First-principles data

Compound; Space group; Case; Theory; Remark; Result
β-Al0.25Ga1.75O3/β-Al1.5Ga0.5O3 on β-Al0.25Ga1.75O3(010); -; -; a dielectric-dependent hybrid + spin-orbit coupling; this method failed a lab check: barrier for holes; valence band discontinuity ΔE_v (positive if higher in the first layer) 0.178 eV
Al0.0625Ga0.9375As/Al0.1875Ga0.8125As interface on GaAs(001); -; -; HSE06 + spin-orbit coupling; -; "conduction band discontinuity ΔE_c (positive if higher in the second layer) 0.0870 eV; valence band discontinuity ΔE_v (positive if higher in the first layer) 0.0735 eV; calculated bandgap of the first layer 1.37 eV; calculated bandgap of the second layer 1.53 eV"
P63/mmc Re(0001) on Fm-3m Cu(111); -; -; r2SCAN+rVV10; -; "W_sep 3.97 J m⁻²; minimum atom–atom distance between film and substrate 2.48 angstrom; ΔΦ (film relative to the substrate) -0.0530 eV"
Al1 Ho1 Pt1; P-62m, #189; partner: Mg(0001); r2SCAN+rVV10; -; adhesion energy per unit area on Mg(0001) calculated with r2SCAN+rVV10 2.02 J m⁻²